DFT results

Compound & System & Functional & Remark & Onset of the O K-edge absorption (where the cross-section reaches 0.25 Mb) [eV] & Centroid of the O K-edge absorption (over 528 to 548 eV) [eV] & Peak energy of the O K-edge absorption (1st of 3 peaks) [eV] & Peak energy of the O K-edge absorption (2nd of 3 peaks) [eV] & Peak energy of the O K-edge absorption (3rd of 3 peaks) [eV] \\
\hline
amorphous InGaZnO4 & O atom (neighbours Ga at 1.82 Å (which has 4 O), Ga at 1.84 Å (5 O), Zn at 2.10 Å (4 O)), defect-free, quenched sample 2, 1 eV broadening, energy scale calibrated to ZnO's measured peak & r²SCAN with half a core hole & such values missed their lab check; a learned potential made the glass & 532.70 & 538.92 & 535.2 & 537.8 & 539.6 \\